Simulation summary

We ran r2SCAN+rVV10 on a freestanding (110)-oriented tetragonal ZrO2 (P42/nmc) thin film with a thickness of 6 cation layers (indexed on a 3.6 × 3.6 × 5.2 Å cell, with 1 × (O replaced by 2 F) on each face per 26 Å² cell) (remark: not checked against measurements; it may have no barrier to the lower form; only metastable) and found that its surface stress σs parallel to the 5.08 Å side of the cell (+ tensile, − compressive) is 0.63 N/m, its diagonal component of the surface stress tensor perpendicular to the 5.08 Å lattice vector (tension taken as positive) is 2.40 N/m and its magnitude of the surface shear stress along the 5.08 Å cell edge is 0.11 N/m.